DFT results

hydroxylated α-cristobalite SiO2(101) (single silanols, 4.9 OH/nm²), band of the O-H stretch of hydrogen-bonded OH bonded to Hf and Si (one mode per cell) at the reacting site after the step O-HfCl3* + H2O2 → O-HfCl2(OOH)* + HCl (earlier: HfCl4 binds at O-H and loses Cl as HCl), 1.6 nm² surface cell
functional: DFT-PBEsol
remark: not checked against measurements; the product may have lower forms
IR intensity per cell with the field normal to the surface: 15 km/mol

Si(111)–OH at 100% coverage of the Si atop sites, band of the Si-O stretch of OH bonded to Si (mixed with the motion of the slab's own bonds; the lower in wavenumber of 2 such; 7 modes per cell) at the reacting site before the step O-H* + HfCl4 → O-HfCl3* + HCl, 1.2 nm² surface cell
functional: rev-vdW-DF2
remark: not checked against measurements; an idealized termination
IR intensity per cell with the field normal to the surface: 0.4 km/mol